Simulation summary

PBEsol ΔSCF on r2SCAN+rVV10 geometries predicts that a C atom (bonded to 3 H and N; one of 3 alike) of intact adsorbed NMe3 on bare (-111) surface of monoclinic ZrO2 (adsorbate coverage of 0.75 per nm²) (remark: its lab check passed, but had no case like this) has a binding energy Eb of the carbon 1s level with respect to the vacuum level of the surface without adsorbates (calibrated to one measured line) of 291.07 eV.
PBEsol ΔSCF on r2SCAN+rVV10 geometries gives a C atom (in C2H6In; bonded to 3 H and In; one of 2 alike) of reacted InMe3 (split into C2H6In (on O) and C2H6 (with CH3 from the slab, with no bond to the surface)) on α-cristobalite SiO2(101) with a surface OCH3 density of 4.9 nm⁻² (adsorbate coverage of 0.61 per nm²) (remark: its lab check passed, but had no case like this; other products may be lower) a binding energy Eb of the carbon 1s level with respect to the vacuum level of the surface without adsorbates (calibrated to one measured line) of 288.34 eV.
r2SCAN ΔSCF on r2SCAN+rVV10 geometries gives a C atom (bonded to 2 H and 2 C; C-C 1.52 Å) of intact adsorbed BuNH2 on bare (110)-oriented tungsten surface (adsorbate coverage of 0.88 per nm²) (remark: its lab check passed, but had no case like this) a C 1s core-level binding energy relative to EF (calibrated against one experimental peak) of 285.04 eV.
PBEsol ΔSCF on r2SCAN+rVV10 geometries gives a C atom (bonded to H, O and 2 C) of intact adsorbed iPrOH on hydroxylated monoclinic HfO2(-111), with 2.3 terminal OH, 2.3 bridging OH and 2.3 H2O per nm² (coverage 0.76 per nm²) (remark: its lab check passed, but had no case like this) a binding energy Eb of the carbon 1s level with respect to the vacuum level of the surface without adsorbates (calibrated to one measured line) of 291.85 eV.
r2SCAN ΔSCF on r2SCAN+rVV10 geometries predicts that a C atom (bonded to 3 C and N; one of 2 alike) of intact adsorbed Mo(NtBu)2(NMe2)2 on (2×2)-O_hcp/Ru(0001) at θ_O = 0.25 (adsorbate coverage of 0.57 per nm²) (remark: its lab check passed, but had no case like this) has a C 1s core-level binding energy relative to EF (calibrated against one experimental peak) of 285.71 eV.
PBEsol ΔSCF on r2SCAN+rVV10 geometries gives a C atom (bonded to 2 H, N and C; one of 4 alike) of intact adsorbed Zr(NEtMe)4 on bare Cu(111) (coverage 0.67 per nm²) (remark: its lab check passed, but had no case like this) a C 1s core-level binding energy relative to EF (calibrated against one experimental peak) of 285.53 eV.
PBEsol ΔSCF on r2SCAN+rVV10 geometries gives a C atom (in C4H10AlO; bonded to 2 H, C and Al) of the adsorbed product of the step O-AlEt2* + H2O2 → O-AlEt(OEt)* + H2O (earlier: AlEt3 monomer binds at O-H and loses Et as C2H6) on hydroxylated α-Al2O3(0001), with 15.3 bridging OH per nm² (coverage 0.73 per nm²) (remark: its lab check passed, but had no case like this; the product may have lower forms) a binding energy Eb of the carbon 1s level with respect to the vacuum level of the surface without adsorbates (calibrated to one measured line) of 287.84 eV.
r2SCAN ΔSCF on r2SCAN+rVV10 geometries predicts that a C atom (in C3H9Si; bonded to 3 H and Si; C-Si 1.86 Å; one of 2 alike) of reacted SiMe3Cl (split into C3H9Si (on O) and Cl (on Ti)) on clean rutile-TiO2(110) slab (adsorbate coverage of 0.87 per nm²) (remark: its lab check passed, but had no case like this; other products may be lower) has a binding energy Eb of the carbon 1s level with respect to the vacuum level of the surface without adsorbates (calibrated to one measured line) of 289.12 eV.
PBEsol ΔSCF on r2SCAN+rVV10 geometries gives a C atom (bonded to H and 2 C; one of 4 alike) of intact adsorbed ZrCp(NMe2)3 on clean (0001) surface of β-Si3N4 (adsorbate coverage of 0.67 per nm²) (remark: its lab check passed, but had no case like this; the surface is metastable, as it has a lower form; partly dissociated, with a bond stretched by over 18%) a binding energy Eb of the carbon 1s level with respect to the vacuum level of the surface without adsorbates (calibrated to one measured line) of 289.12 eV.
r2SCAN ΔSCF on r2SCAN+rVV10 geometries predicts that a C atom (bonded to 3 H and C) of intact adsorbed EtOH on AlN(0001), with three F for every four top Al atoms (coverage 1.00 per nm²) (remark: its lab check passed, but had no case like this; the slab has an unscreened polarization field; the slab's own field lowers the top's lines by roughly 0.55 eV against the substrate's; a bond of the surface opens) has a binding energy Eb of the carbon 1s level with respect to the vacuum level of the surface without adsorbates (calibrated to one measured line) of 290.72 eV.
PBEsol ΔSCF on r2SCAN+rVV10 geometries predicts that a C atom (in a molecule with no bond to the surface; bonded to 2 H, N and C; one of 3 alike) of intact adsorbed NEt3 on silicon (100) surface (2×1) whose dimers each carry one hydrogen atom and one OH group, with all the groups on the same side of the row (adsorbate coverage of 0.85 per nm²) (remark: the surface is metastable, as it has a lower form) has a binding energy Eb of the carbon 1s level with respect to the vacuum level of the surface without adsorbates (calibrated to one measured line) of 290.49 eV.